First-principles data

O vacancy in low-density a-InGaZnO4 (density 4.75 g/cm³), 168-atom supercell, sample 5 by DD-PBE0 (remark: a learned potential made the glass; not checked against measurements) → CTL (+2/0) depth from the CBM, most stable site at each charge 0.80 eV
an isolated pair of neutral Cu and I atoms, lowest electronic state found, relative to the separate atoms by scalar-relativistic LDA (remark: not checked against measurements) → interaction energy ΔE_int at 0.3 Å 9332.3 eV, interaction energy ΔE_int at 0.35 Å 6266.1 eV, interaction energy ΔE_int at 0.4 Å 4403.7 eV, interaction energy ΔE_int at 0.45 Å 3126.1 eV, interaction energy ΔE_int at 0.5 Å 2225.6 eV, interaction energy ΔE_int at 0.6 Å 1210.0 eV
the reaction SiH2Cl2* → SiHCl2* + H* on Si-terminated MnP-type RhSi(011) (axes b < a < c) by optB88-vdW//rev-vdW-DF2 (remark: not checked against measurements) → surface reaction energy ΔE, each adsorbate in its own cell -1.14 eV
gas-phase formation of MoH(O)2Br and BH2Br from MoO2Br2 and BH3 via ligand exchange by ωB97X-D3(BJ) → reaction entropy ΔS_r (298 K, 1 bar) 24.7 J/(mol K), ZPE contribution to the enthalpy of reaction 1.3 kJ/mol
oxygen vacancy (V_O) in amorphous indium gallium zinc oxide with In:Ga:Zn = 4:1:1 by DD-PBE0 (remark: a learned potential made the glass; may be too deep; leaves out levels buried in the valence band; some of its traps are shallow in r2SCAN, and may ionise in a larger cell) → standard deviation across sites of the occupied Kohn–Sham defect state energy, in the 0 charge state 0.38 eV
neutral C atom interacting with a neutral Mg atom in vacuum, head-on impact, CM-frame energies, lowest electronic state obtained by scalar-relativistic ωB97M-V (remark: not checked against measurements) → minimum internuclear distance at a collision energy of 1000 eV 0.2704 angstrom, minimum internuclear distance at a collision energy of 3000 eV 0.147 angstrom
bare Mo(110) surface, C atom (in C2H5; bonded to 2 H and C, and to 3 Mo of the surface) of reacted AlEt3 (split into C4H10Al (on Mo) and C2H5 (on Mo)), θ = 0.89 nm⁻² by PBEsol ΔSCF on r2SCAN+rVV10 geometries (remark: its lab check passed, but had no case like this; other products may be lower) → E_B(C 1s) (E_F = 0, calibrated to one experimental line) 284.86 eV
Ta (Im-3m), isolated [111] nanowire with a diameter of 0.57 nm, made, 4 atoms in one repeat length by PBEsol on rescaled r2SCAN geometries (remark: partly reconstructed from the ideal cut) → highest atom-resolved magnetic moment 0.19 μ_B, lowest site magnetic moment (largest moment taken as positive) 0.05 μ_B, sum of local magnetic moments per 4-atom cell 0.48 μ_B
Si–N scission by H3PO4(aq) at Si(NH2)2-NH in cyclo-Si(NH2)2NH(SiH2NH) (Si3N4 cluster model), microsolvated by 3 extra waters, 1 mol/L etchant, associative route by ωB97M-V/SMD//B3LYP-D4 (remark: this method missed its lab check) → electronic energy change from the isolated reactants to the product complex -252.0 kJ/mol
180° DW on (10-10) in wurtzite-type BeO, zigzag 180° wall with IDB* atomic structure, -2% biaxial strain ⊥ P_s by HSE06 on r2SCAN+rVV10 geometries (remark: not checked against measurements) → domain wall formation energy per unit area 225.7 mJ/m², energy barrier for domain-wall motion by one step, per unit area 576.8 mJ/m²
a-Si3N4 with 4.3 NH2/nm² and 4.3 NH/nm², MoO2Cl2 adsorbed on a full inhibitor layer of CF3C2H4SH (bound by CF3C2H4SH + NH2* → C3H4SF3* + NH3; 3.4 per nm²), less one molecule per cell,, 1.16 nm² periodic slab, gas held at 10 Pa by transition-state theory on r2SCAN+rVV10 (remark: not checked against measurements; one patch of a glass that a learned potential made; the reference layer relaxed to a lower form; the slab has a lower form; with estimated vibrations) → log10(θ) at adsorption-desorption equilibrium for the intact molecule, 400 °C, reactions ignored -7.7
amorphous phase of In-Ga-Zn-O with 3:1:2 cation stoichiometry, O atom (bonded to 2 In and 1 Ga; 2.68 Å from the defect) at interstitial H (charge -1; as a hydroxyl; nearest metals Zn at 2.5 Å, Ga at 2.9 Å, In at 2.9 Å, Ga at 2.9 Å and In at 3.0 Å) by r²SCAN (remark: not checked against measurements; a learned potential made the glass; it may ionize in a larger cell; metals trap two of the electrons, and in HSE06 such forms are almost never as stable as charge +1; without the cell's charged background, about 0.2 eV higher per unit of positive charge; with the core hole its sign may differ) → initial-state O 1s core-level binding energy shift relative to the O average in the defect-free film -0.03 eV, O 1s BE shift (initial state only, same atom, defective minus pristine) 0.04 eV
first transition state in the aqueous cleavage of the Si-O bond of SiF3-OH by acid hydrolysis with H3O⁺, 3 further explicit waters, etchant at 1 mol/L, associative path; at this point: Si-O forms by B3LYP-D4/C-PCM → silicon–oxygen separation along the bond to the leaving group 1.617 angstrom, magnitude of the unstable-mode frequency 105 cm^-1, Si···O distance for the bond being formed 2.226 angstrom, angle between the forming bond and the leaving-group bond 84 degrees
amorphous In-Zn oxide (In:Zn = 1:3), Zn atom (bonded to 3 O and 1 H; to 4 O without the defect; 1.68 Å from the defect) at an O vacancy holding one H (charge +1; as H on metal; the missing O was bonded to 1 In and 3 Zn; nearest metals Zn at 1.9 Å, Zn at 1.9 Å, Zn at 2.5 Å, In at 2.7 Å and In at 3.3 Å) by HSE06 on r2SCAN geometries (remark: such values missed their lab check; a learned potential made the glass; the structure isn't a minimum in HSE06) → ⁶⁷Zn NQCC (C_Q) 16.3 MHz
gas-phase dissociative ionization e⁻ + Co(allyl)(CO) → Co(allyl)⁺ + CO + 2 e⁻ by B2GP-PLYP-D3(BJ)//ωB97X-D3(BJ) (remark: not checked against measurements) → 0 K thermochemical threshold energy 8.80 eV
SrCa2In2Ge (Cmcm), r2SCAN-relaxed structure, a < b < c by HSE06 + Boltzmann transport with a constant mean free path (remark: the same calculation in r2SCAN missed its lab check; so anisotropic that a polycrystal's value can lie far from the mean) → Hall carrier concentration n_H at 295 K (from the magnitude of the mean R_H) 0.446 ×10²² cm⁻³, 295 K Hall mobility per nm of MFP 4.11 cm²/Vs
Ir (Fm-3m), substrate-free layer, 0.67 nm thick, parallel to the (111) plane, thickness: 3 atomic layers, top-side adsorbate: ordered Cl at 7.8 atoms/nm², temperature: 300 K, transport direction: [10-1] by PBEsol on rescaled r2SCAN geometries (remark: not checked against measurements; the adsorbed atoms are so close that they probably repel and overlap) → G_ball/W 13.2 G₀/nm, ballistic Landauer conductance per cross-sectional area G/A 1.54 ×10¹⁵ S/m², ballistic conductance per area normalized to the bulk value 0.754, σ/σ_bulk (same constant τ) 0.522, ballistic conductance normalised by that of the bare film for the same transport direction 0.722
bare RuAl(110), N atom (bonded to 2 C and Si, and to Ru of the surface; one of 2 alike) of intact adsorbed SiH2(NMe2)2, coverage 1.00 per nm² by r2SCAN on r2SCAN+rVV10 geometries (remark: at best metastable, as a reacted form is lower) → ground-state q_Bader(N) -1.36 e, QTAIM charge of N in the presence of the core hole, including the hole's charge -1.27 e, core-hole-induced increase in the adsorbate's Bader electron count (overestimates CT) 0.61
gas-phase reaction SiF3CH3 → CH3 + SiF3 by a collision-limit estimate on ωB97M(2)//PBE0-D3(BJ) with Lindemann falloff (remark: not checked against measurements) → log10 of the upper-bound first-order rate constant (s⁻¹) at 300 °C under 100 Pa of N2 -20.8
Cu_4 cluster on the clean AlN(10-10) surface, lowest-lying isomer found, unreacted with the support by HSE06+D3(BJ)//r2SCAN+rVV10 (remark: the same calculation in r2SCAN+rVV10 missed its lab check; the flat form isn't level) → E_b/n relative to isolated adatoms (positive = attractive) 0.59 eV, per-atom atomisation energy of the adsorbed cluster into gas-phase atoms, leaving the clean slab 2.77 eV, E_frag (2 + 2 atoms, fragments adsorbed) 0.56 eV
pseudomorphic Os film on Mg(0001) by RPBE (remark: the same calculation in r2SCAN+rVV10 missed its lab check on wetting) → energy change per atom on transferring metal from its unstrained bulk to monolayer 1 (negative when it wets) 2.69 eV, energy per atom to add ML 2, referenced to strain-free bulk metal 0.77 eV, energy per atom to add ML 3, referenced to strain-free bulk metal 0.80 eV, γ(1 ML/substrate) − γ(bare substrate), with μ_metal = E_bulk 4.78 J m⁻², E_b per atom at 1 ML vs. free atoms (positive = bound) 4.90 eV, first-monolayer subsurface energy relative to the surface overlayer, per atom (negative if burial is favoured) -1.28 eV
interstitial H near the SiO2/4H-SiC interfaces on both polar faces, 4.1 Å into the amorphous SiO2 from interface 2, the C face, (000-1), of 4H-SiC against SiO2, bonded to 1 O at charge +1, bonded to 1 Si at charge -1 by r²SCAN (remark: one site in one model; the same calculation in HSE06 missed its lab check) → E_t − E_v (+1/-1), 4H-SiC 2.12 eV
bare C54 TiSi2(001) surface, reaction HfCpCl3 → HfCl3* + C5H5* (HfCpCl3 = trichloro(cyclopentadienyl)hafnium), in-plane cell area 1.57 nm² by RPBE//r2SCAN+rVV10 (remark: r2SCAN+rVV10 missed its lab check on barriers; a higher saddle may lie on the way; other bonds change too; the slab has a lower form) → apparent activation energy relative to the separated reactants -0.32 eV
the aqueous cleavage of the Si-Si bond of SiH(NH2)2-SiH3 (a cluster model of silicon-rich nitride) by OH⁻, 3 further explicit waters, etchant at 1 mol/L, associative path by ωB97M-V/SMD//B3LYP-D4 (remark: this method missed its lab check) → Gibbs free energy barrier at 25 °C (largest rise from the reactants or any preceding minimum) 43.9 kJ/mol, log10 of the Eyring rate constant per bond (s⁻¹) at 25 °C and 1 M etchant 5.1, log_10 of the per-bond second-order Eyring rate constant (M⁻¹ s⁻¹) at 25 °C in the dilute limit 5.1
Co-decorated Σ7 (21-30)[0001] STGB of HCP Ru, on Ru sites, solute coverage 1.64 atoms/nm² by PBEsol + Landauer transport (remark: the same calculation in r2SCAN missed its lab check on pure metals' clean boundaries; what a magnetic solute adds depends strongly on the functional; the functionals differ on the solute's moment; may not be converged) → RA_doped − RA_clean -0.008 fΩ m², resistance–area product (RA) 0.572 fΩ m², mean electron reflectivity 45.5 %, G/A (Landauer) 0.7951 ×10¹⁵ S/m²
PF2 on the (111) surface of rhodium by optB88-vdW//rev-vdW-DF2 (remark: the same calculation in rev-vdW-DF2 missed its lab check) → formation energy w.r.t. HF(g) + PH3(g) + H2(g) -2.94 eV
aqueous oxidation of the Si-Si bond of SiH3-SiH3 (a cluster model of silicon) by HO2⁻, microsolvated by 3 additional H2O, c(etchant) = 1 mol/L, oxidation in multiple steps by ωB97M-V/SMD//B3LYP-D4 (remark: this method missed its lab check) → gas-phase electronic contribution to the activation free energy at 25 °C -60.6 kJ/mol, implicit-solvent correction to the activation free energy at 25 °C 65.7 kJ/mol, vibrational zero-point term in the activation Gibbs energy at T = 25 °C 2.6 kJ/mol, finite-temperature enthalpy correction to the Gibbs free energy barrier (without ZPVE) at 25 °C 2.0 kJ/mol, activation entropy term −TΔS‡ at 25 °C 41.2 kJ/mol
the gas-phase reaction ZnH(NEt2) → ZnH + NEt2 by PBE0-D3(BJ) → interatomic distance from zinc to the nitrogen atom of the leaving ligand in the reactant 1.813 angstrom, overall Wiberg-Mayer bond order between the leaving ligand and the rest of the complex 0.45, relaxed bond force constant k_relaxed for the bond that dissociates 335 N/m, Bader fragment charge of the leaving ligand before dissociation -0.54 e, vertical bond dissociation energy, electronic energy only 301 kJ/mol
diamond-cubic Ge (Fd-3m), Si(Ge)–N(Ge) pair, μ_tot(q = +1) = 0 μB, μ_tot(q = 0) = 1 μB by HSE (remark: such energies were too low in their lab check) → vertical optical emission energy, conduction band to defect, charge +1 before capture 0.48 eV, E_opt (vertical), hole photoionization to the valence band from charge +1 0.31 eV
amorphous phase of In-Ga-Zn-O with 1:3:2 cation stoichiometry, O atom (bonded to 1 In, 1 Ga and 1 Zn; 3.42 Å from the defect) at an O vacancy holding one H (charge -1; as H on metal; the missing O was bonded to 3 Ga; nearest metals Ga at 1.4 Å, In at 2.1 Å, Zn at 2.4 Å, Ga at 3.3 Å and Ga at 3.4 Å) by r²SCAN (remark: such values missed their lab check; a learned potential made the glass; metals trap two of the electrons, and in HSE06 such forms are almost never as stable as charge +1) → ¹⁷O quadrupolar coupling constant C_Q 4.15 MHz, electric field gradient asymmetry parameter 0.25
4H-SiC (P63mc) with P on 0.781% of the C sites (3.8×10²⁰ cm⁻³), periodic array of neutral dopants, site beside 4 Si (quasi-cubic), at the undoped r2SCAN lattice, site symmetry 3m, no spin-orbit coupling by LAK on r2SCAN geometries (remark: not checked against measurements; another form is close in energy, and other methods may prefer it) → penetration of the Fermi level into the conduction band of the impurity-free host with as many electrons in a uniform positive background 0.207 eV
CuAl2 (I4/mcm), pair of substitutional titanium (replacing aluminum) and interstitial carbon atoms, θ phase structure, 96-site supercell, 2.07 Å apart, sharing 3 host neighbours, C beside 4 Al by r²SCAN → minimum C-Al distance 1.95 angstrom